LaRu2Si2N in I4/mmm
functional: PBEsol
remark: without LO-TO splitting
ω_max(Γ): 982 cm-1

Li2KRbSe2 in P4mm, +1.5% biaxial strain in the (110) plane
functional: MACE-MPA-0 (machine-learned potential)
average volume per atom: 27 Å3/atom

SnAuCu in I4mm
functional: PBEsol
remark: doubtful: the k-mesh, or the interpolation on it, may be too coarse
electronic DOS in a window of about ±0.2 eV centered on the Fermi energy: 0.300 states/eV per atom
mean carrier speed at the Fermi energy: 10.14 10⁵ m/s

CdMgSTe in R3m, -1% biaxial strain in the (0001) plane
functional: r²SCAN
elastic strain energy: 1.716 meV/atom
mean in-plane stress (negative in compression): -0.879 GPa